{"compound": "ordered In0.5Al0.5P", "space_group": "No. 160", "method": "r2SCAN meta-GGA", "V/N [Å³/atom]": 23.1}